Calculated properties

Formula & Case & Method & Remark & Result \\
\hline
Ag-doped Σ9 (114)[1-10] symmetric tilt grain boundary of fcc Rh & substituting on the most open Rh site, one solute atom per 1.23 nm² & r2SCAN meta-GGA & this method missed its lab check & ΔE_seg (bulk Rh substitutional reference, negative = exothermic segregation) -0.80 eV \\
ruthenium at the coincidence-lattice interface of rhodium (111) with the tantalum-terminated (0001) face of WC-type TaN & one solute atom per 1.00 nm², matched at 16:13 surface cells, rotated by 13.9°, TaN strained by 1.5% and 1.5% & r2SCAN meta-GGA & not checked against measurements; an idealized interface, with no sites tried inside the TaN & minimum segregation energy over all sites, relative to a substitutional site in bulk Rh (negative if bound) 0.08 eV \\